First-principles data

Formula, System, Theory, Remark, Result
clean RuAl(110) surface, "surface Ru atom (bonded to 6 Al and 4 Ru, and to F of the adsorbate; level with the adsorbate-free surface's top heavy atom; one of 2 alike) beside reacted F2 (split into 2 × F (on Al and Ru)), coverage 1.00 per nm²", r2SCAN+rVV10, other products may be lower, distance from Ru to its nearest bonded Al neighbour 2.49 Å; d_max(Ru–Al) 2.79 Å; smallest bonded Ru–Ru distance 2.80 Å; longest Ru–Ru bond length 3.16 Å; ruthenium–fluorine bond distance to the adsorbate 2.31 Å
cyclo[CH(SiI)CHCHCHCH]* → Cp(ads) + SiI* on the Si-terminated (111) surface of CoSi₂, -, rev-vdW-DF2, not checked against measurements, "reaction energy relative to isolated adsorbed species, without coadsorbate interactions -0.01 eV"